{"formula": "Cr12Fe11C6", "sg": "Fm-3m", "xc": "DFT (PBE)", "net magnetic moment [μB per atom]": 0.4}
{"formula": "SrYGaO4", "sg": "I4mm", "xc": "DFT (r2SCAN)", "computed smallest direct gap [eV]": 4.731}
{"formula": "15R-SiC", "case": "+0.5% (0001) biaxial strain", "xc": "BLYP+D3(BJ)", "hole mass (harmonic mean over directions) [m_e]": 0.639, "observed": "unstrained SiC (4H, P63mc): hole mass = 1 m_e (300 K)"}
{"formula": "InAlPAs", "sg": "R3m", "case": "-1% (0001) biaxial strain", "xc": "GFN1-xTB (tight binding)", "energy relative to the unstrained cell [meV/atom]": 1.577, "mean in-plane stress, positive in tension [GPa]": -0.987}
{"formula": "TaNbVN3", "sg": "P3m1", "case": "+2% [1-100] uniaxial strain", "xc": "DFT (LDA)", "lattice constant a [Å]": 2.897, "lattice constant c [Å]": 8.285, "density [g/cm³]": 10.25, "mean distance to the nearest neighbour [Å]": 2.137, "shortest distance from V to its first shell of neighbours [Å]": 2.086, "longest distance from V to its first shell of neighbours [Å]": 2.117}
{"formula": "YZrPt2", "sg": "Amm2", "xc": "DFT (PBEsol)", "density [g/cm³]": 11.91, "mean distance to the nearest neighbour [Å]": 2.791, "lattice constant a [Å]": 4.366, "lattice constant b [Å]": 3.520, "lattice constant c [Å]": 10.35, "mean distance from the Zr site to its 7 nearest neighbours [Å]": 2.870}
{"formula": "ZnS", "sg": "P63mc", "case": "at 12 GPa, starting from the P63mc structure", "xc": "PET-MAD-S 1.6 (machine-learned potential)", "enthalpy relative to the R3m structure [meV/atom]": 0.75}
{"formula": "Hf2Ag", "sg": "I4/mmm", "xc": "DFT (PBEsol)", "remark": "doubtful", "volume [Å³ per atom]": 20}